amorphous In-Zn mixed oxide with a molar In-to-Zn ratio of 1:2, O atom (bonded to 4 Zn; 2.91 Å from the defect) at interstitial H (charge +1; as a hydroxyl; nearest metals Zn at 2.5 Å, Zn at 2.6 Å, Zn at 2.6 Å, Zn at 2.7 Å and Zn at 2.9 Å)
functional: r²SCAN
remark: not checked against measurements; a learned potential made the glass; without the cell's charged background, about 0.2 eV higher per unit of positive charge; with the core hole its sign may differ
initial-state O 1s core-level binding energy shift relative to the O average in the defect-free film: -0.18 eV
O 1s BE shift (initial state only, same atom, defective minus pristine): 0.00 eV

amorphous In-Zn oxide (In:Zn = 2:1), O atom (bonded to 3 In and 1 Zn; to 2 In and 1 Zn without the defect; 3.07 Å from the defect) at an O vacancy (charge 0; the missing O was bonded to 3 In; nearest metals In at 1.9 Å, In at 2.0 Å, In at 2.5 Å, Zn at 3.0 Å and Zn at 3.1 Å)
functional: r²SCAN
remark: not checked against measurements; a learned potential made the glass; with the core hole its sign may differ
initial-state O 1s core-level binding energy shift relative to the O average in the defect-free film: -0.01 eV
O 1s BE shift (initial state only, same atom, defective minus pristine): 0.08 eV